Calculations on Sn on a lattice site in c-silicon with HSE06 hybrid DFT yield a sole stable charge state of 0.00 e.
With HSE06 on r2SCAN geometries, we obtain for an O atom (bonded to 1 In, 2 Ga and 1 Zn; to 1 In and 2 Ga without the defect; 2.07 Å from the defect) at interstitial H (charge -1; as a hydroxyl; nearest metals Zn at 2.3 Å, In at 2.5 Å, Zn at 2.5 Å, In at 2.6 Å and Ga at 2.7 Å) in non-crystalline In–Ga–Zn oxide with [In]:[Ga]:[Zn] = 2:1:2 (remark: such values missed their lab check; a learned potential made the glass; it may ionize in a larger cell; metals trap two of the electrons, and in HSE06 such forms are almost never as stable as charge +1; includes a lasting rearrangement of the glass) a ¹⁷O quadrupole coupling constant (C_Q) of 4.21 MHz.
With r2SCAN on r2SCAN+rVV10 geometries, we obtain for a Xe atom (bonded to Ti of the surface) of reacted XeF2 (split into Xe (on Ti) and 2 × F (on Ti)) on clean TiN(100) slab (surface coverage 0.86 nm⁻²) (remark: other products may be lower; the hole is probably overscreened in this small cell) a Xe Bader charge (core-hole state, incl. hole charge) of 0.83 e and a Bader electron gain ΔN of the adsorbate in response to core ionization (overestimates the transferred charge) of 0.29.
With PBEsol ΔSCF on HSE06+D3(BJ) geometries, we obtain for an O atom (bonded to 1 H at 0.97 Å and 2 Hf at 2.10 to 2.17 Å; bonded to the added H; 1.1 Å into the amorphous HfO2 from the interface) at interstitial H (charge +1; 0.2 Å into the amorphous HfO2 from the interface) in a stack of monolayer MoS2 capped with amorphous HfO2 (remark: atoms' shifts narrowly missed their lab check; one small model of the interface) an O 1s core-level shift relative to the same atom in the defect-free structure of 2.42 eV, an O 1s initial-state shift referenced to the same atom without the defect of 1.68 eV and a ΔEB^final(O 1s), screening term only, vs. the same atom without the defect of 0.74 eV.
Calculations on gaseous ZrI3 (name: zirconium triiodide) with B2GP-PLYP-D3(BJ)//ωB97X-D3(BJ) (remark: not checked against measurements) yield an adiabatic ionization energy of 7.23 eV.
Calculations on substitutional F at the O site in a-InGaZnO with In:Ga:Zn = 2:1:3 (O site initially coordinated by four In (2.15, 2.18, 2.22, 2.28 Å), Fermi level at the CBM, chemical potentials from ½F2 and ½O2) with HISS (remark: a learned potential made the glass; not checked against measurements; one site in one model) yield an energy required to form the defect in charge state +1 of -1.09 eV.
With r2SCAN meta-GGA, we obtain for an extra Ir atom in amorphous Ta39Al14N47 (relaxed from the largest voids, mean over sites) (remark: this method missed its lab check; a learned potential made the glass; the glass settled further at some sites; single hops understate the barrier to diffusion) a lowest hopping barrier (single jump) of 1.50 eV and a saddle-point solution energy of the lowest-barrier hop vs. bulk Ir of 2.28 eV.
Calculations on Mg1 Ru2 Sc3 [#123] with PBEsol + Boltzmann transport (remark: the same calculation in r2SCAN missed its lab check) yield a phonon-limited electrical resistivity along a at 295 K of 13.3 micro-ohm cm, a c-axis phonon-limited resistivity at 295 K of 10.5 micro-ohm cm and a phonon-limited electrical resistivity at 295 K, averaged over directions of 12.2 micro-ohm cm.